Simulation summary

GaAl2P2Sb (I-4m2), (100) surface, 4.0 Å film; HSE06; electron affinity 3.26 eV
Fe₂P₂O₇, (010)-oriented film, thickness ≈ 12 Å; r²SCAN; electron affinity 3.47 eV